r2SCAN run on Al3RuO6(10-14) slab (R-3, No. 148) finished: surface energy = 1.79 J/m2